Calculated properties

Calculations on Fe3GaGeTe3 [R3m] with DFT-r2SCAN yield a G of 15 GPa and a modulus of elasticity of 39 GPa.
Calculations on Ti5V2O13 [P-1] with r²SCAN+U yield a G of 98 GPa and a modulus of elasticity of 253 GPa.